DFT results

r2SCAN+SOC gives Ag3Pd2Sn in C2 (P = 7.5 GPa) a density of states within about 0.2 eV of the Fermi level of 0.311 states/eV per atom.
GGA-PBEsol predicts that WMo2TaO8 in P2/m has a density of states within about 0.4 eV of the Fermi level of 0.420 states/eV per atom.
r²SCAN gives MoCo3Si5 in I-4m2 a density of states within about 0.2 eV of the Fermi level of 0.290 states/eV per atom, a shear modulus (Hill average) of 90.85 GPa, a Young's modulus (Hill average) of 237.1 GPa, an elastic constant C11 of 341.7 GPa, an elastic constant C12 of 119.1 GPa and an elastic constant C13 of 150.5 GPa.
GGA-PBEsol predicts that CrNiPd6 in P4/mmm (remark: not the ground state; doubtful) has a bulk modulus of 197 GPa.
MACE-MPA-0 (machine-learned potential) gives HfZrCuAuSn4 in Pmm2 (remark: without LO-TO splitting) a top optical phonon of 177 cm-1.
DFT-LDA gives SrHgAs in P-6m2 (on the lattice of SrAuAs) a density of states within about 0.2 eV of the Fermi level of 0.535 states/eV per atom and a mean Fermi velocity of 5.337 10⁵ m/s.
SCAN predicts that Ca2PI in P3m1 has an energy of formation of -1.61 eV/atom.
HSE12s predicts that rutile VO2 in P42/mnm (+2.25% shear strain between [110] and [001]) has a net moment of 0.33 μB/atom.
GGA-PBEsol gives Pt2Pd3 in I4/mmm (remark: without LO-TO splitting) a top optical phonon of 213 cm-1.
PET-OMat-S (machine-learned potential) predicts that RbZnCrF6 in P312 has an elastic constant C44 of 12.14 GPa, a Poisson's ratio (Hill average) of 0.319, a longitudinal speed of sound in a polycrystal of 3.960 km/s, a transverse speed of sound in a polycrystal of 2.042 km/s and an elastic Debye temperature of 263.3 K.
HSE06+D3(BJ) predicts that CH7Ga3O in P-1 (P = 1.5 GPa) has a volume of 12.4 Å³/atom.
HSE gives Ta2GaC in P63/mmc (P = 15 GPa) a volume of 13.3 Å³/atom.
GGA-PBEsol predicts that SnGeSi4C4 in Cm (at 3 GPa) has a volume of 12.8 Å³/atom.
GGA-PBEsol predicts that platinum manganese in Amm2 (remark: not the ground state) has an energy of formation of -0.11 eV/atom.
DFT-LDA gives VZnGa2 in I-4m2 an energy of formation of -0.17 eV/atom.
PET-OMAD-S (machine-learned potential) gives La4SbP2Te in P2/m a volume of 30.0 Å³/atom.